DFT results

Compound & System & Theory & Remark & ΔH relative to P41212 [meV/atom] \\
\hline
stishovite (SiO₂) & under an applied pressure of 4 GPa & r2SCAN & doubtful: it includes the strain energy of another functional's geometry & -1.70 \\